Computed values

Ni$_{3}$GeSe$_{4}$ (1 0 0) surface [I-42m], t$_{film}$ = 10.7 Å
functional: vdW-DF-cx
density of states within about 0.2 eV of the Fermi level: 0.729 states/eV per atom

MoRuGe$_{2}$ [P2$_{1}$]
functional: EV93
density of states within about 0.4 eV of the Fermi level: 0.673 states/eV per atom